Calculated properties

| Compound | System | Theory | Remark | Binding energy to the surface (negative if bound) [eV] |
|---|---|---|---|---|
| SiMe4 adsorbed on amorphous SiO2 with 4.1 OH per nm² | molecularly adsorbed at 0.69 per nm² | RPBE-D3//r²SCAN+rVV10 | the same calculation in r2SCAN+rVV10 missed its lab check; one small patch, and a learned potential made the glass; the surface is metastable, as it has a lower form | -0.63 |